Ta2CTeS in P3m1
functional: r²SCAN+rVV10
CIE 1976 lightness: 74
a*: -8
color parameter b*: 14
CIE 1976 a,b chroma: 16